Formula	Symmetry	System	Method	Remark	Result
Tl2ZrCl4Br2	C2/m	S substituting for Br, 1 in 8	DFT-PBEsol	-	M_tot per cell 1 Bohr magnetons; maximum atom-resolved spin moment 0.405 Bohr magnetons
orthorhombic BaIrIn2(110) surface	Cmcm, No. 63	film 8.2 angstroms in thickness	hybrid DFT (HSE06)	-	vacuum work function 3.75 eV
monoclinic CdSbI	P21/m, No. 11	-	rVV10	-	atomic volume 39.3 Å³/atom
rhombohedral LuTlPo2(11-20) surface	R-3m, No. 166	film 6.6 angstroms in thickness	hybrid DFT (HSE06)	-	average nearest-neighbour interatomic distance 3.127 angstrom; film thickness measured between the outermost atomic centers 5.026 angstrom; minimum interatomic distance 2.960 angstrom
trigonal Ti5V7	P-3m1, No. 164	-	hybrid DFT (HSE06)	-	density of states N(E) averaged over approximately EF ± 0.4 eV 1.516 states/eV per atom
YbAuIn2	Cmcm	(001) surface, 11.3 Å film	hybrid DFT (HSE06)	doubtful	density of states N(E) averaged over approximately EF ± 0.2 eV 0.506 states/eV per atom
monoclinic AlNbO4	C2/m, No. 12	Sb-for-Nb substitution, 1 out of 6	hybrid DFT (HSE06)	-	computed largest Eg near the Fermi energy 5.052 eV; computed ε(lowest unoccupied) − ε(highest occupied) 5.052 eV
tetragonal Hg2SeTe(110) surface	I-42d, No. 122	film 6.7 angstroms in thickness	DFT (LDA)	-	computed band-gap energy 0.58 eV